fluorinated monoclinic HfO$_{2}$($\bar{1}$11) with a surface F density of 18.3 × 10¹⁴ cm⁻², O atom (bonded to C, and to Hf of the surface) of intact adsorbed EtCOOH, 0.76 nm⁻² coverage / HSE06 ΔSCF on r2SCAN+rVV10 geometries (remark: not checked against measurements; the surface is metastable, as it has a lower form; a bond of the surface opens) / O 1s core-electron binding-energy shift relative to molecular propanoic acid in the gas phase, O bound to C: 1.19 eV